1. TaCo2B2 in I4/mmm, -1.5% biaxial strain in the (110) plane: HSE03 (remark: without LO-TO splitting) top optical phonon 701 cm-1
2. SrCu<sub>2</sub>In<sub>2</sub> in I4/mmm: PET-OMat-S (machine-learned potential) (remark: without LO-TO splitting) top optical phonon 175 cm-1
3. Bi4Te3S3 in Pmn21, +1.5% shear strain between [010] and [100]: PET-OMAD-S+D3(BJ) (machine-learned potential) (remark: doubtful: it relaxed to a cell whose proportions differ from the given one's by over 8%; without LO-TO splitting) top optical phonon 255 cm-1
4. LaSc2NSe2 in P-3m1: HSE06 (remark: without LO-TO splitting) top optical phonon 401 cm-1